An O atom (bonded to 3 Ga; to 3 Ga and 1 Zn without the defect; 3.98 Å from the defect) at an O vacancy holding one H (charge -1; as H on metal; the missing O was bonded to 3 Ga; nearest metals Ga at 1.8 Å, Ga at 2.0 Å, Ga at 2.3 Å, In at 2.8 Å and Ga at 2.9 Å) in non-crystalline In–Ga–Zn oxide with [In]:[Ga]:[Zn] = 1:4:1 was studied in r²SCAN (remark: such values missed their lab check; a learned potential made the glass; metals trap two of the electrons, and in HSE06 such forms are almost never as stable as charge +1; includes a lasting rearrangement of the glass), where its ¹⁷O C_Q equals 3.23 MHz and its ηQ equals 0.12.
Within LAK on r2SCAN geometries, an O atom (bonded to 1 Ga and 3 Zn; 3.96 Å from the defect) at an O vacancy (charge 0; the missing O was bonded to 1 In, 1 Ga and 1 Zn; nearest metals Ga at 1.7 Å, In at 1.8 Å, Zn at 2.5 Å, Zn at 3.3 Å and Zn at 3.5 Å) in non-crystalline In–Ga–Zn oxide with [In]:[Ga]:[Zn] = 1:3:6 (remark: such values missed their lab check; a learned potential made the glass) is found to have a ¹⁷O C_Q of -1.27 MHz.
Within HSE06 on r2SCAN geometries, an O atom (bonded to 2 Ga and 1 Zn; 3.41 Å from the defect) at interstitial H (charge -1; as a hydroxyl; nearest metals Zn at 2.2 Å, Ga at 2.5 Å, Ga at 2.7 Å, In at 2.8 Å and Ga at 3.0 Å) in amorphous In-Ga-Zn oxide (In:Ga:Zn = 1:3:2) (remark: such values missed their lab check; a learned potential made the glass; it may ionize in a larger cell; metals trap two of the electrons, and in HSE06 such forms are almost never as stable as charge +1; includes a lasting rearrangement of the glass) is found to have a ¹⁷O C_Q of 5.34 MHz.
Within r²SCAN, an O atom (bonded to 2 In and 1 Ga; 2.90 Å from the defect) at interstitial H (charge +1; as a hydroxyl; nearest metals Ga at 2.5 Å, In at 2.7 Å, Ga at 2.9 Å, Ga at 3.2 Å and In at 3.2 Å) in amorphous ternary oxide containing indium and gallium in a mole ratio of 3 to 1 (remark: such values missed their lab check; a learned potential made the glass) is found to have a ¹⁷O C_Q of 4.93 MHz and a ηQ of 0.56.
Within LAK on r2SCAN geometries, an O atom (bonded to 1 In, 2 Ga and 1 Zn; 3.29 Å from the defect) at an O vacancy (charge 0; the missing O was bonded to 2 In, 1 Ga and 1 Zn; nearest metals Zn at 1.5 Å, Ga at 1.6 Å, In at 2.3 Å, In at 2.6 Å and Zn at 3.8 Å) in low-density non-crystalline InGaZnO4 (mass density 5.53 g/cm³) (remark: such values missed their lab check; a learned potential made the glass; the sign means little, as η is near 1) is found to have a ¹⁷O C_Q of -2.62 MHz.
Within HSE06 on r2SCAN geometries, an O atom (bonded to 2 In, 1 Ga and 1 Zn; 2.87 Å from the defect) at interstitial H (charge -1; as a hydroxyl; nearest metals Ga at 2.2 Å, Zn at 2.2 Å, Ga at 2.5 Å, Zn at 2.6 Å and In at 3.1 Å) in non-crystalline In–Ga–Zn oxide with [In]:[Ga]:[Zn] = 4:2:3 (remark: such values missed their lab check; a learned potential made the glass; metals trap two of the electrons, and in HSE06 such forms are almost never as stable as charge +1; includes a lasting rearrangement of the glass) is found to have a ¹⁷O C_Q of 2.24 MHz.
Within r2SCAN with semicore states, an O atom (bonded to 1 Ga and 2 Zn at 1.85 to 1.95 Å) in amorphous In-Ga-Zn oxide (In:Ga:Zn = 5:1:3) (defect-free, quenched sample 1) (remark: such values missed their lab check; a learned potential made the glass) is found to have a ¹⁷O C_Q of 4.14 MHz.
Within LAK on r2SCAN geometries, an O atom (bonded to 2 In, 1 Ga and 1 Zn; to 2 In and 1 Zn without the defect; 2.94 Å from the defect) at an O vacancy holding one H (charge -1; as H on metal; the missing O was bonded to 3 In; nearest metals In at 2.1 Å, In at 2.1 Å, In at 2.2 Å, Ga at 3.3 Å and In at 3.3 Å) in non-crystalline In–Ga–Zn oxide with [In]:[Ga]:[Zn] = 2:1:2 (remark: such values missed their lab check; a learned potential made the glass; metals trap two of the electrons, and in HSE06 such forms are almost never as stable as charge +1) is found to have a ¹⁷O C_Q of -3.05 MHz.
An O atom (bonded to 3 Ga; 2.31 Å from the defect) at interstitial H (charge -1; as a hydroxyl; nearest metals Ga at 2.4 Å, Ga at 2.7 Å, In at 2.7 Å, Ga at 2.9 Å and Ga at 3.6 Å) in amorphous In-Ga oxide (In:Ga = 1:5) was studied in r²SCAN (remark: such values missed their lab check; a learned potential made the glass; metals trap two of the electrons, and in HSE06 such forms are almost never as stable as charge +1; includes a lasting rearrangement of the glass), where its ¹⁷O C_Q equals -4.63 MHz and its ηQ equals 0.76.
An O atom (bonded to 3 In at 2.11 to 2.21 Å) in amorphous In-Ga-Zn oxide (In:Ga:Zn = 2:1:1) (defect-free, quenched sample 7) was studied in r²SCAN (remark: such values missed their lab check; a learned potential made the glass), where its ¹⁷O C_Q equals 5.91 MHz and its ηQ equals 0.75.
Within HSE06 on r2SCAN geometries, an O atom (bonded to 2 In and 1 Zn at 1.94 to 2.10 Å) in amorphous In-Zn oxide (In:Zn = 1:2) (defect-free, quenched sample 2) (remark: such values missed their lab check; a learned potential made the glass) is found to have a ¹⁷O C_Q of -4.04 MHz.
Within LAK on r2SCAN geometries, an O atom (bonded to 1 In and 2 Ga at 1.82 to 2.26 Å) in non-crystalline In–Ga–Zn oxide with [In]:[Ga]:[Zn] = 1:2:1 (defect-free quenched configuration #1) (remark: such values missed their lab check; a learned potential made the glass) is found to have a ¹⁷O C_Q of 5.19 MHz.
Within HSE06 on r2SCAN geometries, an O atom (bonded to 3 Ga; 3.67 Å from the defect) at interstitial H (charge -1; as a hydroxyl; nearest metals Ga at 2.4 Å, Ga at 2.7 Å, Ga at 2.8 Å, Ga at 2.9 Å and Ga at 3.1 Å) in non-crystalline Ga2O3 (remark: such values missed their lab check; a learned potential made the glass; metals trap two of the electrons, and in HSE06 such forms are almost never as stable as charge +1) is found to have a ¹⁷O C_Q of 5.58 MHz.
Within HSE06 on r2SCAN geometries, an O atom (bonded to 4 Zn; 3.51 Å from the defect) at an O vacancy (charge 0; the missing O was bonded to 4 Zn; nearest metals Zn at 1.5 Å, Zn at 1.5 Å, Zn at 1.8 Å, Ga at 2.9 Å and Zn at 3.0 Å) in amorphous ternary oxide containing gallium and zinc in a mole ratio of 1 to 2 (remark: such values missed their lab check; a learned potential made the glass) is found to have a ¹⁷O C_Q of -1.85 MHz.
An O atom (bonded to 3 In and 1 Zn; 3.47 Å from the defect) at interstitial H (charge -1; as H on metal; nearest metals Zn at 1.8 Å, In at 1.8 Å, In at 2.8 Å, Ga at 2.9 Å and In at 3.0 Å) in amorphous In-Ga-Zn oxide (In:Ga:Zn = 4:1:1) was studied in LAK on r2SCAN geometries (remark: such values missed their lab check; a learned potential made the glass; usually not the lowest form at this charge), where its ¹⁷O C_Q equals 2.08 MHz.
Within LAK on r2SCAN geometries, an O atom (bonded to 1 In and 2 Zn; 3.81 Å from the defect) at interstitial H (charge -1; as a hydroxyl; nearest metals Zn at 2.3 Å, Zn at 2.5 Å, Zn at 2.6 Å, In at 2.7 Å and Zn at 3.0 Å) in amorphous ternary oxide containing indium and zinc in a mole ratio of 1 to 3 (remark: such values missed their lab check; a learned potential made the glass; it may ionize in a larger cell; metals trap two of the electrons, and in HSE06 such forms are almost never as stable as charge +1) is found to have a ¹⁷O C_Q of 3.38 MHz.
Within HSE06 on r2SCAN geometries, an O atom (bonded to 1 In and 2 Zn; 3.29 Å from the defect) at interstitial H (charge -1; as H on metal; nearest metals Zn at 1.6 Å, In at 2.1 Å, Ga at 2.7 Å, In at 2.8 Å and In at 3.3 Å) in non-crystalline In–Ga–Zn oxide with [In]:[Ga]:[Zn] = 2:2:1 (remark: such values missed their lab check; a learned potential made the glass; usually not the lowest form at this charge; includes a lasting rearrangement of the glass) is found to have a ¹⁷O C_Q of 4.27 MHz.
An O atom (bonded to 2 Ga and 1 Zn; 3.12 Å from the defect) at an O vacancy (charge 0; the missing O was bonded to 1 In, 1 Ga and 1 Zn; nearest metals Ga at 1.4 Å, In at 1.8 Å, Zn at 2.4 Å, Zn at 3.2 Å and Zn at 3.3 Å) in amorphous In-Ga-Zn oxide (In:Ga:Zn = 1:1:2) was studied in r²SCAN (remark: such values missed their lab check; a learned potential made the glass), where its ¹⁷O C_Q equals 4.63 MHz and its ηQ equals 0.68.
Within r²SCAN, an O atom (bonded to 4 In; 3.40 Å from the defect) at an O vacancy (charge 0; the missing O was bonded to 2 In and 1 Ga; nearest metals Ga at 1.8 Å, In at 2.1 Å, In at 2.6 Å, In at 3.1 Å and In at 3.2 Å) in non-crystalline In–Ga–Zn oxide with [In]:[Ga]:[Zn] = 10:1:1 (remark: such values missed their lab check; a learned potential made the glass; it may ionize in a larger cell) is found to have a ¹⁷O C_Q of 3.07 MHz and a ηQ of 0.68.
An O atom (bonded to 3 In and 1 Zn; 3.63 Å from the defect) at an O vacancy (charge +2; the missing O was bonded to 1 In and 3 Zn; nearest metals Zn at 2.2 Å, In at 2.3 Å, Zn at 2.5 Å, Zn at 2.5 Å and Zn at 3.4 Å) in non-crystalline In–Ga–Zn oxide with [In]:[Ga]:[Zn] = 3:1:2 was studied in r²SCAN (remark: such values missed their lab check; a learned potential made the glass), where its ¹⁷O C_Q equals 1.44 MHz and its ηQ equals 0.76.
Within HSE06 on r2SCAN geometries, an O atom (bonded to 3 Ga; 2.73 Å from the defect) at interstitial H (charge -1; as H on metal; nearest metals Ga at 1.6 Å, Ga at 2.1 Å, Ga at 3.0 Å, Ga at 3.1 Å and Zn at 3.3 Å) in amorphous ternary oxide containing gallium and zinc in a mole ratio of 5 to 1 (remark: such values missed their lab check; a learned potential made the glass; usually not the lowest form at this charge; includes a lasting rearrangement of the glass) is found to have a ¹⁷O C_Q of 6.53 MHz.
Within LAK on r2SCAN geometries, an O atom (bonded to 3 In and 1 Ga; 3.98 Å from the defect) at an O vacancy (charge 0; the missing O was bonded to 2 In and 1 Zn; nearest metals Zn at 1.7 Å, In at 1.9 Å, In at 2.1 Å, In at 3.3 Å and Zn at 3.5 Å) in non-crystalline In–Ga–Zn oxide with [In]:[Ga]:[Zn] = 2:1:3 (remark: such values missed their lab check; a learned potential made the glass; it may ionize in a larger cell) is found to have a ¹⁷O C_Q of 1.91 MHz.
Within LAK on r2SCAN geometries, an O atom (bonded to 3 In and 1 Zn at 2.04 to 2.28 Å) in non-crystalline In–Ga–Zn oxide with [In]:[Ga]:[Zn] = 3:1:1 (defect-free quenched configuration #4) (remark: such values missed their lab check; a learned potential made the glass) is found to have a ¹⁷O C_Q of 2.45 MHz.
An O atom (bonded to 2 Ga and 1 Zn; 3.16 Å from the defect) at an O vacancy holding two H (charge +2; as one H on metal and a hydroxyl; the missing O was bonded to 3 Ga; nearest metals Ga at 1.6 Å, Ga at 2.0 Å, Ga at 2.7 Å, Ga at 3.4 Å and Ga at 3.4 Å) in amorphous ternary oxide containing gallium and zinc in a mole ratio of 2 to 1 was studied in LAK on r2SCAN geometries (remark: such values missed their lab check; a learned potential made the glass; includes a lasting rearrangement of the glass), where its ¹⁷O C_Q equals -5.47 MHz.